DFT results

According to r2SCAN, a vanadium-for-C substitution in Si2CN4 (space group Aea2) (remark: this charge state isn't settled) has a V–N nearest-neighbour bond length for charge -1 of 1.69 Å and a V dopant offset from the lattice site at q = -1 of 1.22 Å.